DFT results

C10H8Ag3ClN2O4S2 [C2/c, No. 15]; DFT-HSE06; calculated bandgap energy 3.12 eV
Hf1 O4 Zn2 [C2/m, No. 12]; GW (G0W0 from r2SCAN); calculated bandgap energy 5.12 eV
Pa2 S5 Tl1 [I4/mcm, No. 140]; r2SCAN+rVV10; calculated bandgap energy 0.65 eV
PdGaRhO6 [P42nm]; DFT-r2SCAN; calculated bandgap energy 0.31 eV